Calculated properties

K8Pb2O7(O2) (P1) was studied in DFT (r2SCAN), where its energy of formation equals -1.3 eV per atom. Within DFT (r2SCAN), Pt₄Ge₅ (P-4c2, tetragonal) is found to have an energy of formation of -0.3 eV per atom.